Within rev-vdW-DF2//r2SCAN+rVV10, trichloro(cyclopentadienyl)hafnium adsorbed on a full inhibitor layer of butanethiol (bound by BuSH + OH* → C4H9S* + H2O; 3.3 per nm²), less one molecule per cell, on amorphous HfO2 with 6.7 OH per nm² (1.19 nm² cell) (remark: not checked against measurements; one patch of a glass that a learned potential made) is found to have a molecular adsorption energy (negative if bound) of -1.29 eV.
Within transition-state theory on optB88-vdW//r2SCAN+rVV10, the reaction [C4H9S]* + ZrCp(NMe2)3 → NMe2* + [C4H9S]Zr(C5H5)(NMe2)2 (ZrCp(NMe2)3 = (cyclopentadienyl)tris(dimethylamido)zirconium) at a full inhibitor layer of butanethiol (bound by BuSH → C4H9S* + ½ H2; 5.6 per nm²), less one molecule per cell, on bare TiN(100) (1.78 nm² cell, gas at 10 Pa) (remark: not checked against measurements; from a constrained structure, not a true saddle; the reference layer relaxed to a lower form; with estimated vibrations) is found to have a log10 of the reaction probability per collision (250 °C) of -50.5.